Calculations on the ligand transfer F* + Sn(acac)2 → acac* + SnF(acac), which hands acac to a top In atom (originally bonded to 3 O and 3 F) on In2O3(111) (bixbyite, Ia-3, fluorinated surface, 3.4 F/nm²) (1.78 nm^2 surface supercell) with r2SCAN+rVV10 (remark: the product has a lower form) yield a new oxygen–indium bond length in the product of 2.23 angstrom.